compound	case	method	remark	¹⁷O quadrupole coupling constant magnitude C_Q averaged over the 4 sites where the ¹⁷O bonds to 4 In [MHz]
amorphous phase of In-Ga-Zn-O with 10:1:1 cation stoichiometry	O atom (of those within 4 Å) whose 1s level changes most at interstitial H (charge -1)	r2SCAN	such values missed their lab check; a learned potential made the glass; some sites aren't minima in HSE06; some sites include a lasting rearrangement of the glass; most sites probably have a lower form	1.90